First-principles data

- KPb2 (space group Fd-3m): isotropic Eliashberg theory in PBEsol Tc (isotropic Migdal–Eliashberg) 1.9 K
- Hf2Zr3S3 (space group P-6m2): isotropic Eliashberg theory in PBEsol Tc (isotropic Migdal–Eliashberg) 0.3 K
- PbThTe (space group P4/nmm): isotropic Eliashberg theory in PBEsol Tc (isotropic Migdal–Eliashberg) 0.0 K
- MgRh6P4 (space group P-6m2): isotropic Eliashberg theory in PBEsol Tc (isotropic Migdal–Eliashberg) 0.7 K
- YbPtSn (space group P-62m): isotropic Eliashberg theory in PBEsol Tc (isotropic Migdal–Eliashberg) 0.0 K
- RaPt (space group P6_3/mmc): isotropic Eliashberg theory in PBEsol Tc (isotropic Migdal–Eliashberg) 0.0 K
- RaAc3 (space group Pm-3m): isotropic Eliashberg theory in PBEsol Tc (isotropic Migdal–Eliashberg) 5.0 K
- Ca3Ni4In4 (space group I-43m): isotropic Eliashberg theory in PBEsol Tc (isotropic Migdal–Eliashberg) 0.0 K
- Li2PtGa (space group F-43m): isotropic Eliashberg theory in PBEsol Tc (isotropic Migdal–Eliashberg) 0.3 K
- Sc3CuAl3Ge2 (space group P-62m): isotropic Eliashberg theory in PBEsol Tc (isotropic Migdal–Eliashberg) 0.1 K
- dihafnium silicide (Hf2Si) (space group I4/mcm): isotropic Eliashberg theory in PBEsol Tc (isotropic Migdal–Eliashberg) 0.0 K
- CoAl2 (space group Fm-3m): isotropic Eliashberg theory in PBEsol Tc (isotropic Migdal–Eliashberg) 0.2 K
- LiGa2Al (space group P4/mmm): isotropic Eliashberg theory in PBEsol Tc (isotropic Migdal–Eliashberg) 1.7 K
- Ba2Pt (space group R-3m): isotropic Eliashberg theory in PBEsol Tc (isotropic Migdal–Eliashberg) 0.0 K
- TiSiPo (space group P4/nmm): isotropic Eliashberg theory in PBEsol Tc (isotropic Migdal–Eliashberg) 0.0 K
- L12 MgAg3: isotropic Eliashberg theory in PBEsol Tc (isotropic Migdal–Eliashberg) 0.0 K